PBEsol gives the band of the wag of CH2 bonded to C and Mo (mixed with the rock of CH3 bonded to C; one mode per cell) at the reacting site after the step O-MoCl4* + BEt3 → O-MoEtCl3* + BEt2Cl (earlier: MoCl5 binds at O-H and loses Cl as HCl) on (101) surface of α-cristobalite SiO2 with 4.9 Q³ silanols/nm² (1.6 nm² cell) (remark: such values missed their lab check in r2SCAN+rVV10; the product may have lower forms) a harmonic wavenumber of 1095 cm-1.